| compound | space group | case | method | remark | result |
|---|---|---|---|---|---|
| monoclinic Rb<sub>2</sub>NaAl<sub>6</sub>F<sub>21</sub> (rubidium sodium aluminum fluoride) | C2 | Mg-for-Na substitution | DD-RSH-CAM | further charges may be stable; By its imaginary polar vibration the perfect crystal would distort at 0 K, and these numbers are for the undistorted form | (+/-) transition level above the valence band 13.51 eV; (+/-) transition level below the conduction band 1.06 eV |
| LiNbO3-type ZnSnO<sub>3</sub> | R3c | H interstitial defect | r2SCAN with HSE06 band edges | - | (+/0) donor level above the valence band 3.13 eV; (+/0) donor level below the conduction band 0.01 eV |
| AgCuIn2S4 | I-42m | F on S's site, in the growth that favours it most | r2SCAN with HSE06 band edges | - | formation energy with the Fermi level at midgap 0.93 eV |
| Sr2TaN3 | C2/c | O on N's site, site 8f at 0.17 0.34 0.37, in the growth that favours it most | r2SCAN with HSE06 band edges | - | E<sub>form</sub> at the VBM (q = +1) -1.93 eV; E<sub>form</sub> at the VBM (q = -1) 4.00 eV |
| tetragonal Zr<sub>3</sub>Si (zirconium silicide) | P4<sub>2</sub>/n | (100) surface, Zr termination above Si and Zr | r²SCAN | - | surface energy per unit area 1.9 J m-2 |
| orthorhombic Ca<sub>2</sub>Pd<sub>2</sub>Ge (calcium palladium germanide) | Fdd2 | (111) surface, CaPd termination above Ca and, on the other side, Ca termination above Ge | r²SCAN | - | average surface energy 0.94 J m-2; average tensile surface stress (τ<sub>11</sub> + τ<sub>22</sub>)/2 1.3 N/m |
| monoclinic La<sub>3</sub>AsO<sub>3</sub> | C2/m | (001) surface, O termination above La | r²SCAN | - | change in distance of the outermost O atoms from the slab midplane on relaxation -0.70 Å |
| BaMo0.5W0.5O4 | I41/a | random alloy | r²SCAN | - | avg. NN spacing (Mo–O) 1.77 Å; avg. NN spacing (W–O) 1.78 Å |
| monoclinic Ta<sub>3</sub>O<sub>6</sub>N | Cm | O vacancy, Wyckoff site 2a, x = 0.97, y = 0, z = 0.57 | r2SCAN with HSE06 band edges | further charges may be stable; By its imaginary polar vibration the perfect crystal would distort at 0 K, and these numbers are for the undistorted form | (2+/+) double donor level above the valence band 3.31 eV; (2+/+) double donor level below the conduction band 0.01 eV; (+/0) donor level above the valence band 3.32 eV; (+/0) donor level below the conduction band 0.00 eV |
| orthorhombic BaMgTe<sub>2</sub> (barium magnesium telluride) | Pnma | H interstitial defect, defect formation energy minimized over growth conditions | r2SCAN+rVV10 with HSE06 band edges | - | E<sub>form</sub> at the VBM (q = +1) 0.83 eV; E<sub>form</sub> at the VBM (q = -1) 2.44 eV |
| tetragonal GaAlTeO<sub>6</sub> | P4<sub>2</sub>nm | (101) surface, O termination above Al, from the bulk band edges | r²SCAN | - | electron affinity χ 5.0 eV |
| monoclinic YScTe<sub>3</sub> (yttrium scandium telluride) | P2<sub>1</sub>/m | (10-2) surface, Te termination above Te and Sc, from the bulk band edges | HSE | - | electron affinity χ 4.5 eV |
| Sr2CoOsO6 | I4/m | (100) surface, ending in half a plane of O over half a plane of O and Sr2CoOsO2 | r²SCAN | - | change in distance of the outermost O atoms from the slab midplane on relaxation -0.20 Å |
| diamond cubic Si | Fd-3m | Bi on Si's site next to Zn on Si's site | r²SCAN | - | lowest calculated energy vs. the NN pair (charge -1, separation 3.85 Å) 0.63 eV; lowest calculated energy vs. the NN pair (charge -1, separation 4.52 Å) 0.69 eV; lowest calculated energy vs. the NN pair (charge -1, separation 5.45 Å) 0.80 eV |
| wurtzite AlN | P63mc | Zn on Al's site | HSE | further charges may be stable | zero-phonon transition energy for electron capture by the q = 0 defect 4.67 eV; Franck–Condon shift for electron capture at charge 0 0.63 eV; average phonon energy for electron capture in charge state 0 74 meV; Huang–Rhys factor S (lower bound, electron capture, q = 0) 8.5; classical activation energy for non-radiative electron capture by a centre of charge 0 6.53 eV; peak photon energy emitted if electron capture by the 0 charge state is radiative 4.04 eV |
| titanite-type CaGe<sub>2</sub>O<sub>5</sub> | C2/c | (10-1) surface, half a plane of GeO<sub>2</sub> termination above O | r²SCAN | - | surface energy per unit area 1.1 J m-2 |